DFT results

transition-state theory on HSE06-D3(BJ)//r2SCAN+rVV10 run on H-terminated Si(001)-(2×1) except at the reaction site, reaction NH3(g) → NH2* + H* (dissociative adsorption) at the two atoms of one dimer (bare Si and bare Si), surface supercell of 2.36 nm² (remark: r2SCAN+rVV10 missed its lab check on barriers) finished: log10 of the rate of crossing the barrier in s⁻¹ (from the gas at 1 Torr, per free site, 1000 °C) = 4.7, log10 of the rate constant of crossing the barrier in s⁻¹ (from the adsorbed state, 400 °C) = 7.4, log10 of the rate constant of crossing the barrier in s⁻¹ (from the adsorbed state, 600 °C) = 8.6, log10 of the rate constant of crossing the barrier in s⁻¹ (from the adsorbed state, 800 °C) = 9.4, log10 of the rate constant of crossing the barrier in s⁻¹ (from the adsorbed state, 1000 °C) = 10.0
transition-state theory on HSE06-D3(BJ)//r2SCAN+rVV10 with a CCSD(T) cluster correction run on amorphous SiO2 with 1.4 × 10¹⁴ free OH groups/cm², etch step (*O)2SiF2 + Cl2(g) → (*O)SiClF2 + *OCl (Cl2 breaking the Si-O back bond; once the site has reacted with 1 HF), Si site, starting coordination 2 F (1.58, 1.58 Å) + 2 O (1.59, 1.60 Å), rupture of the 1.59 Å bond, lateral cell area 1.45 nm² (remark: r2SCAN+rVV10 missed its lab check on barriers; a lower path may exist; one patch of a glass that a learned potential made; one site of one small amorphous model; the surface is metastable, as it has a lower form) finished: log10 of the rate of crossing the barrier in s⁻¹ (from the gas at 1 Torr, per free site, 25 °C) = -53.3, log10 of the rate of crossing the barrier in s⁻¹ (from the gas at 1 Torr, per free site, 250 °C) = -29.5, log10 of the rate of crossing the barrier in s⁻¹ (from the gas at 1 Torr, per free site, 600 °C) = -16.8, log10 of the rate constant of crossing the barrier in s⁻¹ (from the adsorbed state, 25 °C) = -49.5, log10 of the rate constant of crossing the barrier in s⁻¹ (from the adsorbed state, 250 °C) = -23.3, log10 of the rate constant of crossing the barrier in s⁻¹ (from the adsorbed state, 600 °C) = -9.3